- amorphous-phase InGaZnO4, Zn atom (bonded to 5 O; to 6 O without the defect; 2.57 Å from the defect) at an O vacancy holding two H (charge +2; as one H on metal and a hydroxyl; the missing O was bonded to 1 In, 1 Ga and 1 Zn; nearest metals Ga at 1.8 Å, In at 2.4 Å, Zn at 2.5 Å, Zn at 3.0 Å and Ga at 3.6 Å): DFT-r2SCAN (remark: such values missed their lab check; a learned potential made the glass) ⁶⁷Zn quadrupolar coupling constant C_Q -23.6 MHz, electric field gradient asymmetry parameter 0.43
- a-InGaZnO (In:Ga:Zn = 1:1:4), Zn atom (bonded to 4 O; 2.53 Å from the defect) at interstitial H (charge -1; as a hydroxyl; nearest metals Zn at 2.5 Å, Zn at 2.5 Å, Zn at 2.5 Å, Zn at 2.6 Å and Zn at 3.1 Å): LAK on r²SCAN geometries (remark: such values missed their lab check; a learned potential made the glass; metals trap two of the electrons, and in HSE06 such forms are almost never as stable as charge +1) ⁶⁷Zn quadrupolar coupling constant C_Q 18.3 MHz